Computed values

r2SCANh predicts that BaSr2Bi2 intermetallic (space group P-3m1, #164) (remark: doubtful: it includes the strain energy of another functional's geometry) has an enthalpy of mixing ΔH_mix from the P-3m1 end members Sr3Bi2 and Ba3Bi2 of -15.88 meV per atom.